Calculated properties

thermal ALD of Al3Sc on Al/Sc-terminated Al3Sc(111) from Sc(Me-amd)3, then AlH(CH3)2, doses: 10 Pa for 2 s then 100 Pa for 10 s, with 5 s purges, Me-amd: N,N'-dimethylacetamidinate by a mean-field microkinetic model on r2SCAN+rVV10//rev-vdW-DF2 (worse than guessing on published processes) (remark: this model missed its lab check; the precursor already loosens a ligand as it lands; the model has no sink for the precursor's carbon, so any that stays limits growth; saturation is unsure, as dense layers rebuild the surface; the cycles deposit an excess of the co-reactant's metal, with solid AlN favoured; the co-reactant alone keeps depositing its own metal) -> net growth per cycle of aluminum at a deposition temperature of 200 °C 20 atoms/nm², net growth per cycle of scandium at a deposition temperature of 200 °C 0.00 atoms/nm², net growth per cycle of aluminum at a deposition temperature of 300 °C 4200 atoms/nm², net growth per cycle of scandium at a deposition temperature of 300 °C 0.00 atoms/nm²
amorphous 2:1:3 indium-gallium-zinc oxide, O atom (bonded to 1 In and 2 Zn; to 1 In and 3 Zn without the defect; 3.24 Å from the defect) at an O vacancy (charge 0; the missing O was bonded to 3 In and 1 Zn; nearest metals In at 2.2 Å, In at 2.3 Å, Zn at 2.4 Å, Zn at 3.2 Å and Zn at 3.2 Å) by r2SCAN meta-GGA (remark: such values missed their lab check; a learned potential made the glass; it may ionize in a larger cell; includes a lasting rearrangement of the glass) -> ¹⁷O quadrupolar coupling constant C_Q -1.97 MHz, EFG asymmetry parameter η 0.89